Computed values

LuPd2Si2 (I4/mmm), (111) top surface, current in that plane and perpendicular to [1-10], single crystal with fully diffuse surfaces by r²SCAN + a Boltzmann size-effect model (remark: not checked against measurements; its bulk resistivity comes from a calculation that missed its lab check) => thin-film resistivity at 295 K (5 nm thick) 16.2 μΩ cm, thin-film resistivity at 295 K (10 nm thick) 13.3 μΩ cm, thin-film resistivity at 295 K (20 nm thick) 11.8 μΩ cm
ScCu2 (No. 139), (110) single crystal, in-plane transport perpendicular to [1-10], fully diffuse surface scattering (p = 0) by r²SCAN + a Boltzmann size-effect model (remark: not checked against measurements; its bulk resistivity comes from a calculation that missed its lab check) => thin-film resistivity at 295 K (5 nm thick) 32.0 μΩ cm, thin-film resistivity at 295 K (10 nm thick) 23.5 μΩ cm, thin-film resistivity at 295 K (20 nm thick) 18.9 μΩ cm
Rh2As (No. 225), (110) surface orientation, [1-10] transport direction, no grain boundaries, purely diffuse surface scattering by r²SCAN + a Boltzmann size-effect model (remark: not checked against measurements; its bulk resistivity comes from a calculation that missed its lab check) => thin-film resistivity at 295 K (5 nm thick) 11.8 μΩ cm, thin-film resistivity at 295 K (10 nm thick) 8.39 μΩ cm, thin-film resistivity at 295 K (20 nm thick) 6.47 μΩ cm
Ni2Si (Pnma), (100) top surface, current in that plane and perpendicular to [010], single crystal with fully diffuse surfaces by r²SCAN + a Boltzmann size-effect model (remark: not checked against measurements; its bulk resistivity comes from a calculation that missed its lab check) => thin-film resistivity at 295 K (5 nm thick) 31.5 μΩ cm, thin-film resistivity at 295 K (10 nm thick) 25.9 μΩ cm, thin-film resistivity at 295 K (20 nm thick) 23.0 μΩ cm
4H hexagonal Ag, (11-20) single crystal, in-plane transport perpendicular to [1-100], fully diffuse surface scattering (p = 0) by r²SCAN + a Boltzmann size-effect model => thin-film resistivity at 295 K (5 nm thick) 11.0 μΩ cm, thin-film resistivity at 295 K (10 nm thick) 6.73 μΩ cm, thin-film resistivity at 295 K (20 nm thick) 4.37 μΩ cm
Mo2CoB2 (No. 71), orientation-averaged, single crystal, diffuse surface scattering (p = 0) by r²SCAN+SOC + a Boltzmann size-effect model (remark: not checked against measurements; its bulk resistivity comes from a calculation that missed its lab check) => thin-film resistivity at 295 K (5 nm thick) 32.5 μΩ cm, thin-film resistivity at 295 K (10 nm thick) 26.9 μΩ cm, thin-film resistivity at 295 K (20 nm thick) 24.1 μΩ cm, thin-film resistivity at 295 K (50 nm thick) 22.5 μΩ cm
Au3In (No. 59), (111)-oriented top face, current lying in the (111) plane and normal to [10-1], single-crystalline, specularity p = 0, a axis shorter than b by r²SCAN + a Boltzmann size-effect model (remark: not checked against measurements; its bulk resistivity comes from a calculation that missed its lab check) => thin-film resistivity at 295 K (5 nm thick) 20.8 μΩ cm, thin-film resistivity at 295 K (10 nm thick) 16.3 μΩ cm, thin-film resistivity at 295 K (20 nm thick) 13.9 μΩ cm
ScGe2 (No. 63), (011) surface orientation, [100] transport direction, no grain boundaries, purely diffuse surface scattering by r²SCAN + a Boltzmann size-effect model (remark: not checked against measurements; its bulk resistivity comes from a calculation that missed its lab check) => thin-film resistivity at 295 K (5 nm thick) 38.8 μΩ cm, thin-film resistivity at 295 K (10 nm thick) 28.9 μΩ cm, thin-film resistivity at 295 K (20 nm thick) 23.8 μΩ cm
C40 NbSi2, (11-20) surface orientation, [0001] transport direction, no grain boundaries, purely diffuse surface scattering by r²SCAN + a Boltzmann size-effect model (remark: not checked against measurements; its bulk resistivity comes from a calculation that missed its lab check) => thin-film resistivity at 295 K (5 nm thick) 31.4 μΩ cm, thin-film resistivity at 295 K (10 nm thick) 26.1 μΩ cm, thin-film resistivity at 295 K (20 nm thick) 23.5 μΩ cm
fcc Ca (No. 225), (111) surface orientation, [10-1] transport direction, no grain boundaries, purely diffuse surface scattering by r²SCAN + a Boltzmann size-effect model => thin-film resistivity at 295 K (5 nm thick) 16.2 μΩ cm, thin-film resistivity at 295 K (10 nm thick) 11.4 μΩ cm, thin-film resistivity at 295 K (20 nm thick) 8.77 μΩ cm
IrO2 (No. 136), orientation-averaged, single crystal, diffuse surface scattering (p = 0) by PBEsol + a Boltzmann size-effect model (remark: not checked against measurements; its bulk resistivity comes from a calculation that missed its lab check) => thin-film resistivity at 295 K (5 nm thick) 19.5 μΩ cm, thin-film resistivity at 295 K (10 nm thick) 14.1 μΩ cm, thin-film resistivity at 295 K (20 nm thick) 11.2 μΩ cm, thin-film resistivity at 295 K (50 nm thick) 9.31 μΩ cm
Heusler ScCu2In (Fm-3m), averaged over orientations, single crystal with fully diffuse surfaces by RPBE + a Boltzmann size-effect model (remark: not checked against measurements; its bulk resistivity comes from a calculation that missed its lab check) => thin-film resistivity at 295 K (5 nm thick) 29.5 μΩ cm, thin-film resistivity at 295 K (10 nm thick) 22.6 μΩ cm, thin-film resistivity at 295 K (20 nm thick) 19.0 μΩ cm, thin-film resistivity at 295 K (50 nm thick) 16.9 μΩ cm
YAu2 (I4/mmm), (001) top surface, current in that plane and perpendicular to [100], single crystal with fully diffuse surfaces by r²SCAN + a Boltzmann size-effect model (remark: not checked against measurements; its bulk resistivity comes from a calculation that missed its lab check) => thin-film resistivity at 295 K (5 nm thick) 23.9 μΩ cm, thin-film resistivity at 295 K (10 nm thick) 18.5 μΩ cm, thin-film resistivity at 295 K (20 nm thick) 15.4 μΩ cm
Ti2AlC MAX phase (P63/mmc), averaged over orientations, single crystal with fully diffuse surfaces by PBEsol + a Boltzmann size-effect model (remark: not checked against measurements; its bulk resistivity comes from a calculation that missed its lab check) => thin-film resistivity at 295 K (5 nm thick) 43.6 μΩ cm, thin-film resistivity at 295 K (10 nm thick) 30.6 μΩ cm, thin-film resistivity at 295 K (20 nm thick) 23.5 μΩ cm, thin-film resistivity at 295 K (50 nm thick) 19.1 μΩ cm
SrAu5 (No. 191), (11-20) single crystal, in-plane transport perpendicular to [0001], fully diffuse surface scattering (p = 0) by r²SCAN + a Boltzmann size-effect model (remark: not checked against measurements; its bulk resistivity comes from a calculation that missed its lab check) => thin-film resistivity at 295 K (5 nm thick) 41.0 μΩ cm, thin-film resistivity at 295 K (10 nm thick) 31.4 μΩ cm, thin-film resistivity at 295 K (20 nm thick) 26.7 μΩ cm
D022 Al3Hf (I4/mmm), (101) top surface, current along [010], single crystal with fully diffuse surfaces, D022 structure by r²SCAN + a Boltzmann size-effect model (remark: not checked against measurements; its bulk resistivity comes from a calculation that missed its lab check) => thin-film resistivity at 295 K (5 nm thick) 28.6 μΩ cm, thin-film resistivity at 295 K (10 nm thick) 19.4 μΩ cm, thin-film resistivity at 295 K (20 nm thick) 14.2 μΩ cm
Mg2Cu (No. 70), top surface (001), transport within that plane at right angles to [110], monocrystalline, completely diffuse boundary scattering, a shortest and c longest lattice parameter by r²SCAN + a Boltzmann size-effect model (remark: not checked against measurements; its bulk resistivity comes from a calculation that missed its lab check) => thin-film resistivity at 295 K (5 nm thick) 16.6 μΩ cm, thin-film resistivity at 295 K (10 nm thick) 11.5 μΩ cm, thin-film resistivity at 295 K (20 nm thick) 8.58 μΩ cm
Ru2Al3 (No. 139), (101) surface orientation, [010] transport direction, no grain boundaries, purely diffuse surface scattering by r²SCAN + a Boltzmann size-effect model (remark: not checked against measurements; its bulk resistivity comes from a calculation that missed its lab check) => thin-film resistivity at 295 K (5 nm thick) 15.0 μΩ cm, thin-film resistivity at 295 K (10 nm thick) 11.0 μΩ cm, thin-film resistivity at 295 K (20 nm thick) 8.68 μΩ cm
B20 PtAl (No. 198), (110) single crystal, in-plane transport perpendicular to [001], fully diffuse surface scattering (p = 0) by r²SCAN + a Boltzmann size-effect model (remark: not checked against measurements; its bulk resistivity comes from a calculation that missed its lab check; leaves out conduction by topological surface states) => thin-film resistivity at 295 K (5 nm thick) 49.9 μΩ cm, thin-film resistivity at 295 K (10 nm thick) 37.0 μΩ cm, thin-film resistivity at 295 K (20 nm thick) 29.8 μΩ cm
HfNi2Si2 (I4/mmm), averaged over orientations, single crystal with fully diffuse surfaces by r²SCAN + a Boltzmann size-effect model (remark: not checked against measurements; its bulk resistivity comes from a calculation that missed its lab check) => thin-film resistivity at 295 K (5 nm thick) 23.2 μΩ cm, thin-film resistivity at 295 K (10 nm thick) 18.2 μΩ cm, thin-film resistivity at 295 K (20 nm thick) 15.5 μΩ cm, thin-film resistivity at 295 K (50 nm thick) 13.9 μΩ cm
A15 Mo3Sn (Pm-3n), averaged over orientations, single crystal with fully diffuse surfaces by r²SCAN+SOC + a Boltzmann size-effect model (remark: not checked against measurements; its bulk resistivity comes from a calculation that missed its lab check) => thin-film resistivity at 295 K (5 nm thick) 27.6 μΩ cm, thin-film resistivity at 295 K (10 nm thick) 22.7 μΩ cm, thin-film resistivity at 295 K (20 nm thick) 20.3 μΩ cm, thin-film resistivity at 295 K (50 nm thick) 19.0 μΩ cm
Ca2MgPt2 (Immm), averaged over orientations, single crystal with fully diffuse surfaces by r²SCAN + a Boltzmann size-effect model (remark: not checked against measurements; its bulk resistivity comes from a calculation that missed its lab check) => thin-film resistivity at 295 K (5 nm thick) 24.6 μΩ cm, thin-film resistivity at 295 K (10 nm thick) 17.5 μΩ cm, thin-film resistivity at 295 K (20 nm thick) 13.6 μΩ cm, thin-film resistivity at 295 K (50 nm thick) 11.1 μΩ cm
Au2TiAl (Fm-3m), averaged over orientations, single crystal with fully diffuse surfaces by RPBE + a Boltzmann size-effect model (remark: not checked against measurements; its bulk resistivity comes from a calculation that missed its lab check; the lattice has imaginary phonons at 295 K in one or more functionals) => thin-film resistivity at 295 K (5 nm thick) 64.0 μΩ cm, thin-film resistivity at 295 K (10 nm thick) 57.4 μΩ cm, thin-film resistivity at 295 K (20 nm thick) 54.3 μΩ cm, thin-film resistivity at 295 K (50 nm thick) 52.6 μΩ cm
Cd3In (No. 221), (001) surface orientation, [100] transport direction, no grain boundaries, purely diffuse surface scattering by PBEsol + a Boltzmann size-effect model (remark: not checked against measurements; its bulk resistivity comes from a calculation that missed its lab check; the lattice has imaginary phonons at 295 K in one or more functionals) => thin-film resistivity at 295 K (5 nm thick) 16.2 μΩ cm, thin-film resistivity at 295 K (10 nm thick) 12.1 μΩ cm, thin-film resistivity at 295 K (20 nm thick) 9.87 μΩ cm